Simulation summary

At the r²SCAN, harmonic level, BaHgAsH in P3m1 shows a ratio of the lowest phonon gap's upper edge to its lower (1 if there is no gap) by r2SCAN of 1.18, a top of the phonon spectrum by r2SCAN of 1096 cm⁻¹, a lowest optical phonon at Γ (negative if imaginary) by r2SCAN of 74 cm⁻¹, a mean frequency of Ba's vibrations by r2SCAN of 81 cm⁻¹, a root-mean-square displacement of Ba along one axis at 298 K by r2SCAN of 0.114 Å and a root-mean-square displacement of Ba along one axis at 0 K by r2SCAN of 0.0418 Å.
At the a learned potential, which relaxed it where DFT didn't level, CaMg4Sn in Cmcm shows a volume, as a learned potential alone relaxes it of 25.97 Å³ per atom, a formation energy, as a learned potential alone relaxes it of -0.185 eV per atom and an energy above rivals, as a learned potential alone relaxes it of 130 meV per atom.
At the r²SCAN level, RbRh2TaO6 in R-3 shows a density of 5.80 g/cm³, an energy above competing phases of 63 meV/atom and a cohesive energy of 5.48 eV/atom.
According to scattering in proportion to the density of states in PBEsol with spin-orbit coupling, ThOTe in P4/nmm (temperature: 600) has a Seebeck coefficient without doping at 600 K, with scattering in proportion to the density of states of -9 μV/K.
According to r²SCAN+rVV10, Cd2SbI in P-4m2 has a mean electron effective mass of 0.12 m_e.
At the optB86b-vdW level, LaO(OH) in Pmn21 shows a volume of 13.1 Å³/atom.
According to an optimally tuned hybrid (PBE-based, with a spin-orbit correction), In3O3(BO3) in R3 has a computed excess of the least direct gap over the band gap, by the optimally tuned hybrid of 0.00 eV.
At the r²SCAN level, Ho9Ti6TaO28 in Cm (remark: 4f moments left out) shows a net magnetic moment of 0.00 μB/atom.